PBEsol run on divanadium nitride [Pnnm] finished: min. optical phonon freq. at Γ (imag. as negative) = 202.0 cm-1
HISS run on Pt₅SnSi [P4/mmm] finished: theoretical electronic band gap = 0.00 eV
HSEsol run on copper(I) tetracyanoborate [P4̄3m], -4.5% uniaxial strain parallel to [001] finished: min. optical phonon freq. at Γ (imag. as negative) = 84.15 cm-1
DD-RSH-CAM run on GaCl₂I [C2/m], 6 GPa finished: theoretical electronic band gap = 5.12 eV